Computed values

Task: estimate the r2SCAN+rVV10 result for the reaction O-H* + MoCp2H2 → O-MoH(C5H5)2* + H2 (MoCp2H2 = bis(cyclopentadienyl)dihydridomolybdenum) on β-Si3N4(0001) with 6.0 OH and 6.0 NH per nm² (1.50 nm² cell) (remark: this method missed its lab check on barriers; the slab has a lower form).
Answer: reaction barrier from the adsorbed state 1.73 eV and transition-state energy referenced to the reactants at infinite separation 0.86 eV

Q: What does rev-vdW-DF2//r2SCAN+rVV10 give for the ligand transfer F* + AlCl3 → Cl* + AlFCl2, which hands Cl to a top Zr atom (originally bonded to 6 F) on β-ZrF4(100) slab (lateral cell area of 1.54 nm²) (remark: r2SCAN+rVV10 missed its lab check on barriers; a higher saddle may lie on the way; a lower path may exist)?
A: The energy barrier from the adsorbed state is 0.06 eV, the energy of the TS referenced to the separated reactants is -1.26 eV, the reverse barrier height referenced to the adsorbed products is 0.14 eV and the overall barrier including desorption (largest rise from any state to a later one) is 1.43 eV.

Q: What does HSE06-D3(BJ)//r2SCAN+rVV10 give for the reaction NH3(g) → NH2* + H* (dissociative adsorption) at the two atoms of one dimer (bare Ge and bare Ge) on otherwise H-covered Si(001)-2×1 (2.36 nm² cell) (remark: r2SCAN+rVV10 missed its lab check on barriers)?
A: The energy barrier measured from the adsorbed state is 1.31 eV, the apparent barrier referenced to separated reactants is 0.15 eV and the activation energy for the back reaction is 1.34 eV.

Task: estimate the optB88-vdW//r2SCAN+rVV10 result for the reaction C6H9* + H2O → hexyne + OH* at a full inhibitor layer of 3-hexyne (bound by hexyne → C6H9* + ½ H2; 3.2 per nm²) on bare Ru(0001) slab (lateral cell area: 1.57 nm²) (remark: r2SCAN+rVV10 missed its lab check on layers' densities and losses; a higher saddle may lie on the way).
Answer: reaction barrier from the adsorbed state 0.86 eV and transition-state energy referenced to the reactants at infinite separation 0.65 eV

Q: What does r2SCAN+rVV10 give for the etch step (*O)2SiCl2 + HCl(g) + H2O(g) → (*O)SiCl3 + *OH + H2O(g) (HCl breaking the Si-O back bond, with H2O as the proton's relay; once the site has reacted with 1 HCl) on amorphous SiO2 with a surface OH concentration of 4.1 × 10¹⁴ cm⁻² (Si site with initial bond lengths Si-O 1.60, 1.61 Å and Si-Cl 2.02, 2.04 Å, breaking the 1.61 Å bond, 1.45 nm² cell) (remark: this method missed its lab check on barriers; one patch of a glass that a learned potential made; one site of one small amorphous model; the surface is metastable, as it has a lower form)?
A: The activation energy Ea with respect to the adsorbed reactant state is 0.96 eV, the ΔE‡ measured from the separated reactants is -0.31 eV, the reverse activation barrier with respect to the adsorbed final state is 0.39 eV and the overall energy barrier (largest increase from any state to a subsequent one, including desorption) is 1.13 eV.

Task: estimate the optB88-vdW//r2SCAN+rVV10 result for the reaction RuCp2 → Ru(C5H5)* + C5H5* (RuCp2 = bis(cyclopentadienyl)ruthenium) on clean TiN(100) (lateral cell area: 1.16 nm²) (remark: r2SCAN+rVV10 missed its lab check on barriers; a structure isn't fully relaxed).
Answer: reaction barrier from the adsorbed state 2.09 eV and transition-state energy referenced to the reactants at infinite separation 1.34 eV

Q: What does optB88-vdW//r2SCAN+rVV10 give for the reaction Si-H* + MoOCl4 → Si-Cl* + MoHOCl3 on 2×1-reconstructed Si(100) with both atoms of each dimer terminated by one H apiece (lateral cell area: 1.18 nm²) (remark: r2SCAN+rVV10 missed its lab check on barriers; an electron probably moves on adsorption)?
A: The reaction barrier from the adsorbed state is 0.89 eV.

Q: What does optB88-vdW//r2SCAN+rVV10 give for the reaction [C4H8S]H* + RuO4 → [C4H8S]ORuO2(OH)* at a full inhibitor layer of butanethiol (bound by BuSH → C4H9S* + ½ H2; 6.1 per nm²) on bare Cu(111) slab (lateral cell area: 1.48 nm²) (remark: not checked against measurements; an unconfirmed saddle; the adsorbed precursor is ionized, so this holds only at about one per cell)?
A: The reaction barrier from the adsorbed state is 1.32 eV.

Task: estimate the rev-vdW-DF2//r2SCAN+rVV10 result for the etch step (*C)3SiH + H2O(g) + H2O(g) → (*C)3Si(OH) + H2(g) + H2O(g) (H2O replacing H, with a second H2O as the proton's relay) on H-covered 4H-SiC(0001) with one adatom bound to each topmost Si (periodic slab with a lateral area of 0.98 nm²) (remark: r2SCAN+rVV10 missed its lab check on barriers; on the hexagonally stacked one of this polytype's two terraces).
Answer: activation energy Ea with respect to the adsorbed reactant state 1.28 eV, ΔE‡ measured from the separated reactants 0.84 eV and reverse activation barrier with respect to the adsorbed final state 2.02 eV

Task: estimate the RPBE//r2SCAN+rVV10 result for the reaction O-ZnEt* + O3 → O-Zn(OOOEt)* (oxidant's insertion; following O-H* + ZnEt2 → O-ZnEt* + C2H6; the grafted Zn is bonded to one O and one OH of the surface) on hexagonal wurtzite ZnO(0001) surface hydroxylated with 5.6 bridge-bonded OH per nm² (1.08 nm² slab cell) (remark: not checked against measurements; an electron probably moves on adsorption; its electronic state is in doubt; one determinant describes ozone poorly; the polar slab has an unscreened field; the surface has already gained unpaired spins).
Answer: energy barrier measured from the adsorbed state 0.21 eV

Task: estimate the rev-vdW-DF2//r2SCAN+rVV10 result for the reaction N-H* + Ru(EtCp)2 → N-Ru(EtCp)* + EtCpH (Ru(EtCp)2 = bis(ethylcyclopentadienyl)ruthenium) on AlN(0001) with 3/4 ML NH2 and 1/4 ML NH3 on the top-layer Al atoms (lateral cell area: 1.00 nm²) (remark: r2SCAN+rVV10 missed its lab check on barriers; a lower path may exist; crowded by its periodic images; the polar slab has an unscreened field).
Answer: reaction barrier from the adsorbed state 3.50 eV

Q: What does r2SCAN+rVV10 give for the reaction C6H5S* + H* → PhSH at a full inhibitor layer of benzenethiol (bound by PhSH + OH* → C6H5S* + H2O; 2.7 per nm²) on amorphous Al2O3 with 7.2×10¹⁴ OH/cm² (lateral cell area: 1.11 nm²) (remark: this method missed its lab check on layers' densities and losses; one patch of a glass that a learned potential made; the reference surface relaxed to a lower form; the slab has a lower form)?
A: The Ea is 0.30 eV and the ΔE_rxn to the adsorbed products is -0.14 eV.